Simulation summary

| Compound | System | Theory | Remark | N_contacts/A for Mg(film)–Rh(electrode) [per nm²] | Minimum Mg(film)–Rh(electrode) interatomic distance d_min [Å] | Average length of interfacial contacts between Mg atoms of the film and Rh atoms of the electrode [Å] |
|---|---|---|---|---|---|---|
| short-circuited metal-insulator-metal stack (metal: Rh(111), insulator: wurtzite Zn₀.₆₇Mg₀.₃₃O(0001)) | t = 8 cation planes, ordered alloy with the scarcer cation in zigzag chains, fcc Rh with in-plane lattice set to the film's, abrupt interfaces, single ferroelectric domain, interface that P points away from | r2SCAN+rVV10 | not checked against measurements | 8.6 | 2.83 | 3.10 |